| Formula | Method | Smallest bond length between C of the adsorbate and Ir of the surface [Å] | Maximum C-C bond length within the adsorbate [Å] |
|---|---|---|---|
| CpH* on Ir(100) | rev-vdW-DF2 | 2.14 | 1.53 |